DFT results

When CH3C(N)NC(CH)O adsorbed on Cu(111) is calculated with RPBE//rev-vdW-DF2 (remark: the same calculation in rev-vdW-DF2 missed its lab check), the formation energy (against CH4(g), H2O(g), NH3(g) and H2(g)) is 9.17 eV. We ran rev-vdW-DF2 on adsorbed HfNBr on Hf/N-terminated HfN(100) (remark: this method missed its lab check) and found that its formation energy (against Hf(s), HBr(g), NH3(g) and H2(g)) is -2.52 eV. We ran DD-PBE0 on oxygen interstitial (O_i) in a-In-Ga-Zn-O with In:Ga:Zn = 2:3:1 (site where it relaxes to a peroxide ion in the 0 charge state, one O coordinated to In at 2.10 and 2.13 Å, the other to Ga at 1.91 Å and In at 2.33 Å, Fermi level at the CBM, relative to ½O2) (remark: a learned potential made the glass; not checked against measurements, and a related check on crystals missed; a single hole may be bound too weakly; one site in one model; a lower form of another sort isn't counted) and found that its formation energy (charge -1) is 0.10 eV. When the F dopant at the O site of amorphous In-Zn-O with cation ratio In:Zn = 1:2 (average over sites, Fermi energy at the conduction band bottom, with respect to ½F2 and ½O2) is calculated with HSE06 (relaxed in HSE06) (remark: a learned potential made the glass; not checked against measurements; the sites that gave a value needn't be typical; some sites trap no further electrons; some of its traps are shallow in r2SCAN, and may ionise in a larger cell), the formation energy (charge -1) is 0.62 eV. When F_i defect in amorphous In-Zn oxide, cation ratio In:Zn = 1:3 (site where it relaxes to a fluoride ion in the -1 charge state, F coordinated to two Zn (2.04, 2.11 Å) and one In (2.56 Å), Fermi level at the CBM, referenced to ½F2) is calculated with DFT (r2SCAN) (remark: a learned potential made the glass; not checked against measurements; one site in one model), the formation energy (charge -1) is -3.09 eV. We ran rev-vdW-DF2 on SiHBr_ads on molybdenum (110) (remark: this method missed its lab check; some starts fell apart, so it may be short-lived) and found that its formation energy (against SiH4(g), HBr(g) and H2(g)) is -2.73 eV. We ran HSE06 (relaxed in HSE06) on the O-site Cl dopant in a-InGaZnO4 (270 K/ps quench) (relative to half a molecule each of Cl2 and O2, electron chemical potential at the CBM, O site with original nearest neighbours Ga at 1.82, 1.84 Å and In at 2.31 Å) (remark: a learned potential made the glass; not checked against measurements; one site in one model; may include the glass's own relaxation) and found that its formation energy (charge +1) is 2.63 eV. When Al(iPr-amd)I adsorbed on Al-terminated θ-CuAl2(001) (iPr-amd: N,N'-diisopropylacetamidinate) is calculated with rev-vdW-DF2 (remark: this method missed its lab check), the formation energy (against Al(s), CH4(g), NH3(g), HI(g) and H2(g)) is 3.25 eV.